Relaxed structures from a DFT study of these cases:
- a Si dangling bond (backed by two Si and one O) with added O near the interface of HfO2/SiO2 on Si(001)
- a Si dangling bond (backed by two Si and one O) near the interface of HfO2/SiO2 on Si(001)

They can include metastable forms and reference structures, such as a clean host or a free molecule. Learned potentials proposed many of the starting structures, and made any amorphous part.

A periodic cell (H3Hf33O131Si122, charge +3), relaxed in r2SCAN:
289
Lattice="10.8885 0 0 0 10.8885 0 1.0762 -0.3654 37.9438" pbc="T T T"
O 2.837 2.771 0.207
Si 9.463 9.29 0.223
Si 4.028 3.881 0.251
Si 2.009 7.064 0.325
O 8.314 8.147 0.257
Si 1.576 1.761 0.393
Si 4.108 9.423 0.398
Si 7.517 1.827 0.522
Si 7.201 6.986 0.467
Si 9.191 3.618 0.577
Si 2.827 0.082 1.628
Si 0.247 8.166 1.558
Si 8.478 0.051 1.721
Si 5.677 2.802 1.664
Si 3.023 5.49 1.734
Si 5.631 8.223 1.748
Si 8.312 5.404 1.81
Si 0.087 2.796 1.867
Si 4.267 1.409 2.978
Si 9.78 6.823 2.998
Si 1.523 9.562 3
Si 7.031 9.601 3.043
Si 1.555 4.187 3.069
Si 4.332 6.84 3.127
Si 9.768 1.328 3.2
Si 6.919 4.131 3.163
Si 5.628 0.061 4.414
Si 2.923 2.767 4.41
Si 2.904 8.226 4.419
Si 8.398 8.196 4.401
Si 0.244 -0.024 4.516
Si 8.337 2.739 4.477
Si 0.205 5.519 4.475
Si 5.63 5.494 4.553
Si 1.589 1.402 5.81
Si 6.971 1.396 5.817
Si 4.242 4.116 5.829
Si 9.72 4.122 5.803
Si 1.556 6.886 5.814
Si 7.04 6.864 5.822
Si 9.726 9.533 5.822
Si 4.275 9.58 5.787
Si 8.355 0.028 7.168
Si 2.934 0.051 7.205
Si 5.625 2.769 7.194
Si 11.085 2.755 7.18
Si 2.894 5.501 7.182
Si 8.376 5.482 7.207
Si 5.647 8.22 7.179
Si 11.082 8.207 7.224
Si 9.704 1.393 8.535
Si 1.532 4.151 8.532
Si 4.276 6.842 8.534
Si 7.014 9.571 8.543
Si 4.287 1.418 8.563
Si 6.991 4.121 8.554
Si 9.729 6.84 8.575
Si 1.549 9.59 8.57
Si 11.042 0.047 9.949
Si 5.676 0.059 9.905
Si 8.347 2.747 9.93
Si 2.914 2.818 9.889
Si 5.631 5.486 9.931
Si 11.07 5.475 9.95
Si 2.921 8.205 9.914
Si 8.356 8.2 9.934
Si 1.522 1.495 11.212
Si 4.331 9.568 11.219
Si 7.011 1.386 11.325
Si 4.269 4.136 11.308
Si 9.672 4.128 11.294
Si 1.555 6.844 11.284
Si 6.987 6.848 11.293
Si 9.69 9.54 11.34
Si 2.933 0.102 12.438
Si 8.32 -0.009 12.745
Si 5.623 2.748 12.671
Si 11.06 2.813 12.658
Si 8.293 5.459 12.687
Si 2.947 5.554 12.676
Si 5.669 8.241 12.673
Si 11.089 8.171 12.692
Si 1.652 9.632 13.799
Si 4.277 1.294 13.937
Si 9.767 1.337 13.992
Si 1.621 4.161 13.998
Si 6.897 4.119 14.083
Si 9.614 6.889 14.059
Si 4.245 6.979 14.06
Si 6.947 9.567 14.203
Si 2.688 2.466 15.137
Si 0.545 0.193 15.247
Si 8.532 2.859 15.229
O 1.031 5.063 15.297
Si 3.292 8.812 15.255
Si 5.075 10.458 15.312
Si 5.773 5.804 15.382
Si 8.114 7.931 15.491
O 1.558 1.402 15.656
O 9.562 4.045 15.738
Si 10.398 5.414 15.711
O 6.999 6.792 15.83
O 3.187 3.215 16.478
O 8.053 2.045 16.554
O 11.219 10.23 16.628
H 5.349 0.025 16.702
O 2.527 8.648 16.71
O 4.995 5.473 16.762
O 8.906 8.105 16.935
O 10.236 5.814 17.481
Si 1.327 9.337 17.578
O 6.458 3.625 17.76
Si 7.767 2.71 18.015
Si 2.649 3.28 18.007
O 1.084 3.831 18.049
Si 5.276 4.672 18.142
Si 9.837 7.469 18.094
O 11.286 8.135 18.149
O 9.187 3.472 18.402
O 2.738 1.804 18.608
Si 10.53 4.372 18.567
O 3.82 4.18 18.692
O 1.975 10.189 18.765
O 7.292 1.615 19.059
O 5.955 5.569 19.288
O 9.103 7.483 19.528
Si 2.097 0.701 19.595
O 0.6 1.253 19.898
O 6.642 10.081 19.943
O 10.625 4.929 20.038
O 9.121 0.305 20.265
Si 7.506 0.547 20.254
Si 6.4 5.191 20.81
O 2.956 0.523 20.927
Si 10.35 1.033 21.007
O 7.856 4.548 21.041
Si 9.271 7.938 21.13
Hf 6.006 8.819 21.317
O 5.315 4.141 21.426
O 10.456 8.921 21.366
O 6.391 6.669 21.487
O 3.285 5.741 21.632
O 7.146 1.146 21.69
O 10.032 2.456 21.79
Hf 9.749 4.485 21.782
O 4.151 8.23 21.809
O 7.929 8.555 21.909
O 9.387 6.583 22.054
O 1.564 7.667 22.111
O 2.891 3.122 22.16
Si 3.919 4.355 22.187
O 10.883 0.244 22.317
Si 3.037 7.175 22.329
O 5.393 10.283 22.58
Hf 3.18 1.025 22.838
Hf 0.686 9.21 23.046
O 11.323 4.802 23.07
Hf 7.61 6.646 23.287
O 2.555 9.934 23.274
Hf 6.596 0.839 23.573
O 4.94 1.975 23.596
O 1.561 1.796 23.663
O 3.858 4.607 23.835
O 6.5 5.031 23.794
O 8.89 4.853 23.863
Hf 10.425 1.522 23.951
O 8.418 1.992 23.983
O 3.373 7.214 24.004
O 5.907 7.64 23.976
Hf 1.857 3.816 24.139
Hf 4.437 9.188 24.113
O 11.465 7.826 24.597
Hf 10.443 6.027 24.689
O 8.741 7.449 24.745
O 10.649 10.597 24.718
O 6.208 10.145 24.905
O 3.709 0.347 25.01
Hf 7.522 3.615 24.986
Hf 5.06 5.94 24.956
O 11.012 3.082 25.224
O 1.395 5.481 25.407
O 6.61 1.676 25.555
Hf 4.567 2.217 25.729
O 2.724 2.996 25.856
O 5.606 4.025 25.893
Hf 2.157 7.317 25.971
O 3.721 8.77 26.003
O 6.705 6.282 26.295
O 3.766 6.03 26.473
O 8.605 9.768 26.497
O 9.805 5.993 26.562
Hf 6.819 -0.256 26.77
O 1.459 0.777 26.831
Hf 8.309 7.588 26.752
O 1.283 9.116 26.832
Hf 10.522 10.418 26.767
O 8.01 3.763 26.879
Hf 3.019 10.473 26.873
O 9.928 1.458 27.003
Hf 0.941 2.715 27.127
O 4.698 0.871 27.327
O 6.515 8.797 27.55
Hf 6.517 4.917 27.863
O 1.929 6.886 28.029
O 9.986 7.941 27.983
O 7.275 1.127 28.191
O 10.399 3.915 28.18
O 2.256 3.778 28.288
Hf 8.882 2.497 28.355
O 4.917 3.641 28.399
Hf 3.376 5.47 28.454
O 8.038 6.172 28.513
Hf 9.97 5.859 28.713
O 5.226 6.374 28.824
O 2.776 9.708 28.828
Hf 0.843 8.515 28.944
O 10.625 10.331 28.854
Hf 5.603 1.874 29.187
O 0.927 1.868 29.333
O 7.303 3.475 29.382
Hf 5.775 8.314 29.374
O 5.402 10.466 29.631
O 3.735 1.501 29.889
O 11.066 6.951 30.095
Hf 2.36 2.968 30.177
O 9.278 1.882 30.256
O 2.902 5.119 30.35
O 7.386 8.199 30.364
Hf 3.596 10.351 30.487
Hf 10.902 0.493 30.561
O 9.543 4.663 30.729
O 4.405 8.463 30.876
O 0.952 9.368 30.858
O 5.863 2.497 31.226
Hf 7.935 3.249 31.366
O 1.949 0.868 31.597
O 1.068 3.697 31.64
Si 10.588 4.512 31.94
Si 7.717 8.415 31.928
O 3.517 3.396 32.046
O 7.085 4.927 32.078
Hf 11.17 7.874 32.097
O 2.401 7.223 32.248
O 9.18 7.861 32.206
O 9.891 0.091 32.263
O 7.463 9.964 32.304
Hf 2.524 5.196 32.422
Si 4.838 2.607 32.491
O 7.829 1.727 32.635
O 11.244 5.826 32.602
O 3.226 9.85 32.688
O 6.509 7.598 32.754
Si 8.418 0.256 32.9
O 4.261 1.142 32.912
O 4.729 5.951 32.935
Hf 4.068 7.965 32.928
Si 2.754 0.485 32.976
O 9.782 3.606 33.064
Si 6.379 5.946 33.076
O 5.44 3.33 33.836
O 11.216 8.713 33.916
O 1.934 0.787 34.31
O 2.43 5.203 34.406
O 8.275 0.076 34.537
O 7.185 5.844 34.506
Si 9.991 3.454 34.708
O 3.426 7.63 34.812
O 11.51 2.898 35.09
O 8.805 2.527 35.275
Si 5.115 2.804 35.345
O 9.643 4.921 35.293
O 9.265 7.476 35.265
Si 10.769 8.136 35.332
Si 1.956 1.968 35.419
O 3.492 2.546 35.367
Si 8.489 6.066 35.446
Si 2.448 6.465 35.401
Si 7.82 1.259 35.526
O 6.208 1.592 35.531
O 11.839 7 35.762
O 5.432 3.811 36.615
O 10.8 9.23 36.593
O 1.853 1.288 36.908
O 2.886 5.897 36.889
O 7.872 6.007 36.97
O 8.149 0.796 37.05
H 5.829 9.633 37.136
H 10.789 3.709 37.219
O 4.096 7.92 37.907

A periodic cell (H3Hf33O131Si122, charge +1, net moment 2 μB), relaxed in r2SCAN:
289
Lattice="10.8885 0 0 0 10.8885 0 1.0762 -0.3654 37.9438" pbc="T T T"
O 2.853 2.741 0.162
O 8.319 8.12 0.212
Si 9.465 9.271 0.23
Si 4.037 3.86 0.257
Si 2.009 7.045 0.338
Si 1.591 1.738 0.393
Si 4.11 9.392 0.39
Si 7.518 1.801 0.532
Si 7.203 6.97 0.467
Si 9.191 3.584 0.573
Si 0.248 8.147 1.53
Si 2.831 0.054 1.599
Si 5.681 2.781 1.641
Si 8.486 0.025 1.701
Si 3.031 5.466 1.71
Si 5.636 8.198 1.728
Si 0.098 2.768 1.843
Si 8.314 5.382 1.781
Si 4.275 1.38 2.954
Si 1.564 4.158 3.047
Si 9.787 6.795 2.972
Si 1.533 9.533 2.979
Si 7.038 9.574 3.023
Si 6.93 4.105 3.141
Si 4.344 6.808 3.11
Si 9.783 1.298 3.179
Si 5.633 0.029 4.373
Si 2.931 2.738 4.368
Si 8.35 2.709 4.438
Si 0.213 5.488 4.428
Si 2.913 8.193 4.381
Si 8.407 8.165 4.359
Si 5.645 5.466 4.524
Si 0.257 10.836 4.483
Si 1.606 1.371 5.775
Si 6.981 1.361 5.771
Si 4.252 4.08 5.79
Si 9.736 4.093 5.764
Si 1.567 6.842 5.768
Si 7.058 6.836 5.79
Si 4.288 9.545 5.751
Si 9.736 9.496 5.782
Si 8.361 -0.008 7.111
Si 0.215 2.727 7.129
Si 5.635 2.727 7.136
Si 2.907 5.468 7.13
Si 5.663 8.19 7.134
Si 2.952 0.017 7.156
Si 8.392 5.45 7.16
Si 0.204 8.155 7.16
Si 4.313 1.377 8.522
Si 9.715 1.359 8.466
Si 1.562 4.111 8.49
Si 6.998 4.08 8.489
Si 4.292 6.807 8.481
Si 9.743 6.806 8.534
Si 1.571 9.525 8.491
Si 7.026 9.544 8.502
Si 11.054 -0.024 9.827
Si 2.955 2.78 9.845
Si 5.69 0.02 9.876
Si 8.342 2.699 9.851
Si 5.644 5.442 9.857
Si 11.097 5.439 9.887
Si 2.95 8.177 9.857
Si 8.366 8.174 9.884
Si 1.564 1.369 11.075
Si 9.679 4.076 11.187
Si 1.586 6.818 11.216
Si 6.978 6.813 11.219
Si 4.351 9.526 11.204
Si 7.024 1.355 11.292
Si 4.319 4.102 11.277
Si 9.706 9.538 11.267
Si 2.957 0.07 12.424
Si 11.05 2.644 12.439
Si 8.323 5.443 12.572
Si 2.968 5.519 12.615
Si 5.672 8.167 12.649
Si 11.113 8.171 12.584
Si 8.331 -0.04 12.708
Si 5.678 2.726 12.675
Si 1.541 4.026 13.685
Si 1.666 9.587 13.772
Si 4.274 1.305 13.939
Si 9.788 1.32 13.943
Si 9.71 6.813 13.892
Si 7.019 4.115 14.047
Si 4.239 6.912 14.071
Si 7.005 9.473 14.156
Si 2.611 2.521 15.099
Si 10.99 5.237 15.129
Si 0.554 0.168 15.198
Si 8.759 2.985 15.216
Si 5.845 5.761 15.334
Si 3.268 8.755 15.268
Si 5.091 10.39 15.26
Si 8.257 7.829 15.487
O 1.556 1.389 15.614
O 9.889 4.11 15.657
O 7.065 6.759 15.76
O 1.095 6.078 15.981
O 3.059 3.333 16.416
O 8.208 2.2 16.53
H 5.391 -0.051 16.649
O 11.201 10.232 16.587
O 5.105 5.419 16.733
O 2.531 8.708 16.74
O 8.934 8.092 16.95
Si 1.287 9.357 17.583
O 6.486 3.57 17.86
Si 7.864 2.732 18.03
Si 2.588 3.392 17.973
O 10.001 5.902 17.999
O 1.06 3.953 18.099
Si 5.315 4.653 18.138
Si 9.802 7.492 18.211
O 11.228 8.247 18.265
O 9.231 3.472 18.52
O 2.693 1.896 18.556
O 3.832 4.211 18.646
Si 10.508 4.503 18.664
O 1.946 10.275 18.734
O 7.421 1.522 18.976
O 5.955 5.577 19.298
Si 2.074 0.786 19.542
O 8.998 7.747 19.626
O 0.579 1.327 19.902
O 6.672 10.083 19.98
O 10.734 4.768 20.23
Si 7.536 0.558 20.258
O 9.138 0.289 20.413
Si 6.389 5.2 20.818
O 2.946 0.609 20.883
Si 10.392 1.061 21.053
O 7.832 4.543 21.082
Si 9.196 8.007 21.222
Hf 5.998 8.819 21.317
O 5.284 4.167 21.44
O 6.382 6.677 21.51
O 10.366 8.972 21.573
O 7.09 1.216 21.654
O 3.255 5.773 21.663
Hf 9.719 4.485 21.835
O 10.026 2.439 21.903
O 4.146 8.248 21.883
O 9.321 6.599 22.079
O 1.547 7.711 22.146
O 7.858 8.588 22.053
O 2.848 3.16 22.174
Si 3.888 4.381 22.196
O 11.037 0.298 22.332
Si 3.011 7.2 22.367
O 5.39 10.296 22.577
Hf 3.149 1.052 22.799
O 11.293 4.835 23.148
Hf 0.689 9.249 23.117
Hf 7.582 6.656 23.334
O 2.58 9.972 23.287
Hf 6.578 0.864 23.541
O 4.905 1.978 23.587
O 1.585 1.829 23.736
O 6.469 5.027 23.819
O 3.839 4.617 23.853
O 8.859 4.882 23.95
Hf 10.43 1.556 23.955
O 8.405 2 24.009
O 3.343 7.223 24.044
O 5.878 7.633 24.037
Hf 4.434 9.208 24.122
Hf 1.844 3.844 24.173
Hf 10.429 6.048 24.733
O 11.46 7.843 24.655
O 10.63 10.616 24.729
O 8.729 7.469 24.788
O 6.216 10.161 24.892
Hf 7.502 3.624 25.011
Hf 5.038 5.942 24.982
O 3.712 0.356 25.053
O 10.993 3.091 25.256
O 1.377 5.495 25.47
O 6.579 1.685 25.551
Hf 4.541 2.218 25.722
O 2.713 3.025 25.899
O 5.586 4.029 25.931
Hf 2.153 7.333 26.003
O 3.712 8.788 26.026
O 6.696 6.286 26.323
O 3.757 6.039 26.507
O 8.6 9.781 26.52
O 9.783 6.005 26.608
Hf 6.816 -0.234 26.754
O 1.449 0.79 26.847
Hf 8.293 7.599 26.781
Hf 10.518 10.434 26.779
O 7.991 3.768 26.907
O 1.275 9.133 26.863
Hf 3.016 10.49 26.895
O 9.919 1.466 27.028
Hf 0.932 2.729 27.147
O 4.684 0.904 27.352
O 6.493 8.825 27.555
Hf 6.502 4.926 27.887
O 9.968 7.953 28.019
O 1.935 6.913 28.067
O 7.26 1.139 28.193
O 10.383 3.922 28.204
O 2.232 3.802 28.317
Hf 8.869 2.505 28.37
O 4.896 3.675 28.451
Hf 3.37 5.484 28.483
O 8.017 6.179 28.549
Hf 9.949 5.865 28.741
O 5.216 6.397 28.847
O 2.766 9.726 28.857
O 10.614 10.344 28.868
Hf 0.829 8.523 28.966
Hf 5.589 1.886 29.194
O 0.918 1.876 29.35
O 7.288 3.476 29.401
Hf 5.761 8.336 29.381
O 5.397 10.487 29.654
O 3.722 1.513 29.901
O 11.06 6.949 30.114
Hf 2.352 2.978 30.192
O 9.267 1.887 30.272
O 2.898 5.125 30.377
O 7.376 8.213 30.366
Hf 3.593 10.367 30.51
Hf 10.891 0.499 30.575
O 9.527 4.668 30.745
O 4.398 8.475 30.889
O 0.924 9.371 30.878
O 5.848 2.499 31.237
Hf 7.921 3.247 31.381
O 1.937 0.865 31.606
O 1.052 3.697 31.651
Si 7.704 8.416 31.932
Si 10.572 4.511 31.955
O 3.499 3.39 32.066
O 7.068 4.931 32.075
Hf 11.156 7.873 32.115
O 9.165 7.858 32.207
O 9.877 0.096 32.273
O 2.387 7.221 32.256
O 7.45 9.963 32.309
Hf 2.507 5.193 32.441
Si 4.825 2.603 32.503
O 7.808 1.721 32.641
O 11.227 5.823 32.62
O 3.207 9.845 32.701
O 6.496 7.598 32.754
Si 8.404 0.254 32.911
O 4.25 1.13 32.902
O 4.718 5.95 32.941
Hf 4.052 7.961 32.94
Si 2.74 0.48 32.987
O 9.763 3.597 33.069
Si 6.368 5.946 33.081
O 5.434 3.321 33.841
O 11.2 8.717 33.922
O 1.919 0.781 34.315
O 2.426 5.197 34.415
O 8.261 0.066 34.54
O 7.178 5.841 34.502
Si 9.979 3.443 34.718
O 3.413 7.623 34.816
O 11.502 2.89 35.078
O 9.255 7.469 35.25
O 3.482 2.541 35.347
O 8.791 2.514 35.272
O 9.632 4.914 35.288
Si 10.756 8.135 35.342
Si 1.949 1.962 35.428
Si 5.108 2.799 35.357
Si 2.438 6.457 35.418
Si 7.808 1.245 35.539
O 6.195 1.577 35.526
Si 8.479 6.061 35.453
O 11.824 6.988 35.748
O 5.433 3.807 36.61
O 10.798 9.226 36.591
O 1.853 1.274 36.904
O 2.871 5.882 36.891
O 8.145 0.775 37.049
O 7.857 5.997 36.963
H 5.835 9.598 37.126
H 10.774 3.661 37.205
O 4.102 7.889 37.88

A periodic cell (H3Hf33O131Si122, charge +1), relaxed in r2SCAN:
289
Lattice="10.8885 0 0 0 10.8885 0 1.0762 -0.3654 37.9438" pbc="T T T"
O 2.848 2.746 0.151
O 8.311 8.131 0.203
Si 4.032 3.865 0.285
Si 9.462 9.279 0.26
Si 1.584 1.749 0.416
Si 2.002 7.06 0.37
Si 4.096 9.406 0.43
Si 7.197 6.984 0.494
Si 7.51 1.813 0.563
Si 9.177 3.598 0.611
Si 0.238 8.157 1.548
Si 2.816 0.07 1.626
Si 8.481 0.034 1.716
Si 5.67 2.791 1.657
Si 3.025 5.477 1.722
Si 8.3 5.401 1.809
Si 5.628 8.209 1.75
Si 0.096 2.783 1.862
Si 4.263 1.396 2.99
Si 9.776 6.812 3.013
Si 1.518 9.547 3.01
Si 1.555 4.18 3.085
Si 4.332 6.821 3.138
Si 7.027 9.592 3.057
Si 9.773 1.313 3.203
Si 6.915 4.118 3.169
Si 5.621 0.046 4.403
Si 2.921 2.758 4.395
Si 2.902 8.208 4.402
Si 8.395 8.187 4.388
Si 0.244 -0.034 4.508
Si 8.337 2.723 4.457
Si 0.207 5.513 4.465
Si 5.633 5.484 4.548
Si 1.593 1.392 5.808
Si 6.969 1.385 5.812
Si 4.24 4.103 5.827
Si 9.719 4.109 5.797
Si 1.556 6.878 5.816
Si 7.044 6.855 5.824
Si 9.722 9.523 5.821
Si 4.272 9.562 5.785
Si 8.351 0.019 7.149
Si 2.936 0.04 7.187
Si 11.084 2.744 7.159
Si 5.626 2.758 7.175
Si 2.894 5.492 7.164
Si 8.38 5.471 7.189
Si 5.646 8.208 7.163
Si 11.083 8.2 7.208
Si 9.703 1.382 8.524
Si 1.532 4.141 8.521
Si 6.991 4.112 8.544
Si 4.276 6.831 8.526
Si 7.012 9.563 8.534
Si 4.291 1.407 8.553
Si 9.731 6.83 8.566
Si 1.551 9.582 8.562
Si 11.044 0.041 9.928
Si 5.677 0.05 9.889
Si 8.347 2.738 9.904
Si 2.917 2.811 9.866
Si 5.633 5.476 9.909
Si 11.072 5.466 9.93
Si 2.922 8.197 9.892
Si 8.357 8.193 9.912
Si 1.526 1.488 11.197
Si 4.327 9.563 11.208
Si 7.014 1.38 11.311
Si 4.271 4.127 11.292
Si 9.672 4.118 11.279
Si 1.558 6.835 11.271
Si 6.985 6.843 11.278
Si 9.691 9.535 11.325
Si 2.932 0.098 12.418
Si 5.625 2.741 12.649
Si 11.063 2.808 12.636
Si 8.325 -0.012 12.726
Si 2.952 5.548 12.657
Si 8.292 5.451 12.661
Si 5.668 8.233 12.65
Si 11.097 8.172 12.668
Si 1.652 9.635 13.795
Si 4.278 1.29 13.919
Si 9.768 1.337 13.985
Si 1.627 4.149 13.976
Si 9.611 6.893 14.03
Si 6.896 4.115 14.069
Si 4.25 6.971 14.052
Si 6.95 9.561 14.183
Si 2.691 2.459 15.12
Si 0.548 0.199 15.228
Si 8.531 2.861 15.207
Si 3.294 8.806 15.235
O 1.03 5.047 15.289
Si 5.074 10.447 15.288
Si 5.78 5.802 15.357
Si 8.112 7.925 15.469
O 1.563 1.402 15.669
Si 10.395 5.411 15.666
O 9.553 4.048 15.757
O 7.006 6.784 15.837
O 8.053 2.055 16.549
O 3.193 3.206 16.474
O 11.218 10.244 16.628
H 5.341 0.013 16.681
O 2.536 8.659 16.71
O 5.007 5.471 16.754
O 8.904 8.105 16.929
O 10.238 5.821 17.489
Si 1.33 9.347 17.558
O 6.456 3.621 17.796
Si 7.775 2.713 18.003
Si 2.65 3.285 17.99
O 1.086 3.836 18.054
Si 5.273 4.678 18.13
Si 9.843 7.473 18.075
O 11.287 8.149 18.151
O 9.187 3.478 18.416
Si 10.528 4.39 18.545
O 2.741 1.818 18.624
O 3.816 4.189 18.687
O 1.969 10.194 18.767
O 7.317 1.611 19.056
O 5.942 5.578 19.291
O 9.117 7.492 19.527
Si 2.095 0.704 19.587
O 0.6 1.26 19.909
O 10.627 4.924 20.035
O 6.643 10.089 19.957
O 9.122 0.3 20.295
Si 7.511 0.556 20.257
Si 6.394 5.197 20.804
O 2.948 0.528 20.932
Si 10.355 1.038 21.017
O 7.852 4.561 21.056
Si 9.275 7.94 21.122
Hf 6.008 8.82 21.317
O 5.313 4.146 21.435
O 10.452 8.927 21.389
O 6.383 6.672 21.493
O 3.283 5.75 21.642
O 7.141 1.158 21.693
O 10.033 2.459 21.806
Hf 9.756 4.492 21.766
O 4.149 8.239 21.822
O 7.929 8.551 21.907
O 9.392 6.587 22.056
O 1.563 7.673 22.125
O 2.889 3.131 22.171
Si 3.918 4.363 22.193
O 10.895 0.253 22.328
Si 3.037 7.183 22.338
O 5.397 10.286 22.585
Hf 3.178 1.029 22.836
O 11.321 4.803 23.076
Hf 0.684 9.218 23.057
Hf 7.613 6.644 23.284
O 2.556 9.94 23.284
Hf 6.596 0.846 23.574
O 4.939 1.979 23.599
O 1.565 1.801 23.674
O 3.858 4.615 23.841
O 6.499 5.035 23.8
O 8.889 4.86 23.873
Hf 10.427 1.531 23.958
O 8.418 1.996 23.991
O 3.375 7.222 24.013
O 5.909 7.644 23.982
Hf 1.857 3.821 24.147
Hf 4.44 9.195 24.12
O 11.463 7.833 24.608
Hf 10.441 6.032 24.694
O 8.737 7.453 24.748
O 10.646 10.604 24.727
O 6.214 10.151 24.91
O 3.715 0.35 25.018
Hf 7.523 3.621 24.992
Hf 5.063 5.947 24.963
O 11.015 3.086 25.234
O 1.396 5.489 25.411
O 6.61 1.682 25.559
Hf 4.568 2.218 25.736
O 2.728 3.001 25.863
O 5.606 4.029 25.897
Hf 2.159 7.322 25.982
O 3.724 8.775 26.012
O 6.706 6.288 26.302
O 3.767 6.035 26.477
O 8.605 9.774 26.506
O 9.808 6.003 26.567
Hf 6.818 -0.247 26.779
O 1.463 0.78 26.832
Hf 8.311 7.593 26.76
O 1.287 9.121 26.841
Hf 10.524 10.423 26.78
O 8.013 3.771 26.882
Hf 3.021 10.476 26.887
O 9.931 1.462 27.013
Hf 0.946 2.718 27.143
O 4.703 0.871 27.331
O 6.511 8.807 27.556
Hf 6.522 4.922 27.872
O 1.941 6.898 28.037
O 9.986 7.951 27.99
O 7.279 1.138 28.195
O 10.403 3.924 28.181
O 2.261 3.786 28.292
Hf 8.887 2.505 28.368
O 4.924 3.648 28.403
Hf 3.381 5.476 28.469
O 8.04 6.182 28.517
Hf 9.972 5.865 28.73
O 5.232 6.381 28.828
O 2.778 9.724 28.842
O 10.629 10.338 28.86
Hf 0.844 8.52 28.962
Hf 5.61 1.884 29.207
O 0.932 1.876 29.328
O 7.311 3.487 29.389
Hf 5.772 8.323 29.387
O 5.414 10.485 29.643
O 3.736 1.513 29.882
O 11.075 6.951 30.094
Hf 2.362 2.978 30.19
O 9.291 1.893 30.258
O 2.91 5.12 30.355
O 7.384 8.202 30.368
Hf 3.607 10.366 30.506
Hf 10.908 0.499 30.575
O 9.549 4.679 30.724
O 4.405 8.476 30.876
O 0.939 9.373 30.869
O 5.859 2.518 31.229
Hf 7.94 3.263 31.387
O 1.95 0.875 31.592
O 1.064 3.702 31.64
Si 10.587 4.52 31.946
Si 7.719 8.413 31.936
O 3.514 3.398 32.053
O 7.08 4.94 32.074
Hf 11.175 7.885 32.135
O 2.405 7.227 32.248
O 9.183 7.855 32.192
O 9.889 0.102 32.263
O 7.472 9.963 32.301
Si 4.839 2.614 32.508
Hf 2.526 5.2 32.451
O 7.821 1.721 32.611
O 11.247 5.832 32.605
O 3.215 9.853 32.683
O 6.509 7.602 32.757
Si 8.416 0.259 32.913
O 4.263 1.133 32.876
O 4.729 5.958 32.935
Si 2.75 0.491 32.983
Hf 4.062 7.968 32.957
O 9.767 3.613 33.054
Si 6.38 5.949 33.092
O 5.44 3.329 33.845
O 11.195 8.729 33.928
O 1.929 0.792 34.306
O 2.44 5.216 34.412
O 8.267 0.083 34.537
O 7.183 5.845 34.509
Si 9.984 3.455 34.718
O 3.416 7.631 34.809
O 11.507 2.896 35.065
O 8.787 2.528 35.243
O 9.254 7.478 35.244
O 3.486 2.548 35.33
O 9.638 4.927 35.277
Si 1.954 1.967 35.438
Si 5.113 2.807 35.374
Si 2.441 6.467 35.436
Si 10.752 8.148 35.361
O 6.201 1.582 35.517
Si 8.483 6.07 35.474
Si 7.814 1.258 35.551
O 11.822 6.992 35.726
O 5.435 3.809 36.625
O 10.803 9.228 36.607
O 1.855 1.284 36.908
O 2.87 5.906 36.904
O 7.865 6.003 36.977
O 8.161 0.805 37.056
H 10.738 3.659 37.225
H 5.825 9.618 37.168
O 4.09 7.908 37.894
